With r²SCAN, we obtain for an O atom (bonded to 3 In and 1 Zn; 3.72 Å from the defect) at interstitial H (charge -1; as a hydroxyl; nearest metals Ga at 2.3 Å, Zn at 2.6 Å, In at 2.8 Å, In at 2.8 Å and Zn at 2.9 Å) in low-density amorphous InGaZnO4 (5.53 g/cm³) (remark: such values missed their lab check; a learned potential made the glass; it may ionize in a larger cell; metals trap two of the electrons, and in HSE06 such forms are almost never as stable as charge +1; includes a lasting rearrangement of the glass) a ¹⁷O QCC (C_Q) of -2.27 MHz and a η (EFG) of 0.25.